Calculated properties

* CdHgSe2 in Fd-3m: TM (remark: doubtful: it includes the strain energy of another functional's geometry) energy relative to the ordered P4/mmm structure 14.61 meV per atom
* Ir₃CuAl₄ in I4/mmm, ordered I4/mmm structure with 42% unlike-atom pairs: WC (remark: doubtful: it includes the strain energy of another functional's geometry) energy relative to the ordered P4/mmm structure 6.767 meV per atom
* Mg₃NbIr₄ in Cmmm: PET-OMat-S (machine-learned potential) energy relative to the ordered P4/mmm structure 6.224 meV per atom
* Hf₃Ru₂Ni in I4/mmm, ordered I4/mmm structure with 67% unlike-atom pairs: AM05 (remark: doubtful: it includes the strain energy of another functional's geometry) energy relative to the ordered P4/mmm structure 14.44 meV per atom
* Y₄RuNi₃ in I4/mmm, ordered I4/mmm structure with 42% unlike-atom pairs: SevenNet-l3i5 (machine-learned potential) energy relative to the ordered P4/mmm structure -0.690 meV per atom
* Pb₂SeTe in Imma: r2SCAN+rVV10 (remark: doubtful: it includes the strain energy of another functional's geometry) energy relative to the ordered P4/mmm structure -15.11 meV per atom
* TiAu₄Zn₃ in Cmmm: r2SCAN meta-GGA (remark: doubtful: it includes the strain energy of another functional's geometry) energy relative to the ordered P4/mmm structure 8.241 meV per atom
* ScAu₆Zn in Cm: HSE12s (remark: doubtful: it includes the strain energy of another functional's geometry) energy relative to the ordered P4/mmm structure 0.386 meV per atom